* NV⁻ in 3C-SiC with cap Ge at (+1, +1, 0)% strain, 1.8% ¹³C and 1.8% ²⁹Si: r2SCAN hyperfine tensors nuclear memories per centre 0.500
* NV⁻ in diamond at (−1.8, −1.8, −1.8)% strain, 3.55% ¹³C: r2SCAN hyperfine tensors nuclear memories per centre 1.36